Calculated properties

(12-1) IrSm3O7 surface (Pm, no. 6), O termination above O and O, from the bulk band edges by r2SCAN (remark: 4f levels left out) → electron affinity 5.23 eV
Ba4ZrN4 (P-1), (001) surface, ending in Ba over BaN2, from the bulk band edges by HSE06 (remark: The ionisation energy lies outside the usual range, so it may be wrong) → electron affinity -0.55 eV
(114) Zn3CdSe4 surface (P-4m2, no. 115), Zn3CdSe4 termination above Zn3CdSe4, from the bulk band edges by HSE06 → electron affinity 4.13 eV
(101) InPd2Hf2Sb surface (I-42d, no. 122), HfSb termination above Pd, from the bulk band edges by HSE06 → electron affinity 3.66 eV
(001) Ba6Si2O surface (P2_1/c, no. 14), a half-occupied layer of O termination above 2 Ba, from the bulk band edges by HSE06 → electron affinity 1.94 eV
(10-11) rhombohedral YOF surface (R-3m, no. 166), F termination above Y, from the bulk band edges by HSE06 → electron affinity 1.59 eV
(10-10) w-AlN surface, AlN termination above AlN, from the bulk band edges by r2SCAN → electron affinity 1.30 eV; vs observed: AlN (wurtzite, P63mc): electron affinity = 1.9 eV (298 K)
SrFe3O(PO4)3 (P21/m), (001) surface, ending in O over O and 2 O, from the bulk band edges by HSE06 → electron affinity 6.14 eV
(001) Zn2HgMgSe4 surface (I-42m, no. 121), a half-occupied layer of Zn termination above 2 Se, from the bulk band edges by r2SCAN+rVV10 → electron affinity 4.35 eV
(110) TiSi2O6 surface (C2/c, no. 15), O termination above TiO, from the bulk band edges by HSE06 → electron affinity 3.49 eV
NiAs-type MgTe (P63/mmc), (10-10) surface, ending in Te over 2 Mg, from the bulk band edges by r2SCAN+rVV10 → electron affinity 4.56 eV
(001) perovskite CrScO3 surface, 2 O termination above O, from the bulk band edges by HSE06 → electron affinity 2.09 eV
(10-2) RbBa2N15 surface (P2/c, no. 13), N termination above RbN, from the bulk band edges by r2SCAN → electron affinity 1.54 eV
Ti2Pt2AlSb (I-42d), (101) surface, ending in Pt over TiSb, from the bulk band edges by HSE06 → electron affinity 3.33 eV
(11-20) BaGeF6 surface (R-3, no. 148), F termination above F and F, from the bulk band edges by r2SCAN → electron affinity 2.50 eV
NiMn(SeO4)2 (P-3m1), (10-12) surface, ending in O over 2 O, from the bulk band edges by r2SCAN+U → electron affinity 5.12 eV
(10-11) Ba3B2O6 surface (R-3c, no. 167), O termination above BaBO, from the bulk band edges by r2SCAN → electron affinity -0.85 eV
(101) IrCuSiS4 surface (Imma, no. 74), Si termination above Cu, from the bulk band edges by HSE06 → electron affinity 3.69 eV
La4As2O3S6 (Iba2), (010) surface, ending in half a plane of O over LaS, from the bulk band edges by HSE06 → electron affinity 2.99 eV
LiCaMgSiN3 (C2/m), (11-2) surface, ending in Li over MgSiN, from the bulk band edges by r2SCAN → electron affinity -0.10 eV
(101) NiMgO2 surface (I4_1/amd, no. 141), MgO termination above NiO, from the bulk band edges by HSE06 → electron affinity 0.60 eV
(101) TlBF4 surface (Pnma, no. 62), Tl termination above 2 F, from the bulk band edges by HSE06 → electron affinity 1.09 eV
(010) AgS2O6F2 surface (P2_1/c, no. 14), a half-occupied layer of F termination above O, a half-occupied layer of O, S, S, O, O, 2 O (out of 3 O), a half-occupied layer of F and 2 Ag, from the bulk band edges by HSE06 → electron affinity 7.33 eV
(0001) PrKS2 surface (R-3m, no. 166), a half-occupied layer of K termination above S, from the bulk band edges by HSE06 (remark: 4f levels left out) → electron affinity -0.20 eV
(10-10) MnZnBaF6 surface (P312, no. 149), 2 F termination above Mn, from the bulk band edges by HSE06 → electron affinity 1.85 eV
(10-1) RuFeO4 surface (P2_1/c, no. 14), 2 O termination above FeRu, from the bulk band edges by HSE06 → electron affinity 6.55 eV
GaTaO4 (Cmmm), (010) surface, ending in O over GaTaO2, from the bulk band edges by r2SCAN → electron affinity 4.96 eV
(001) NbK3S4 surface (Pnma, no. 62), S termination above 2 K, from the bulk band edges by HSE06 → electron affinity 1.82 eV
(110) PtAsP surface (P2_13, no. 198), As termination above Pt2AsP, from the bulk band edges by HSE06 → electron affinity 4.19 eV
La2Si2O7 (C2/m), (010) surface, ending in La over 2 O, from the bulk band edges by HSE06 → electron affinity -0.54 eV
(10-1) FeGa2P3O12 surface (C2, no. 5), O termination above O and GaPO2, from the bulk band edges by r2SCAN+U → electron affinity 4.87 eV
(001) α-Zn3P2O8 surface, ZnO termination above O, from the bulk band edges by HSE06 → electron affinity 3.76 eV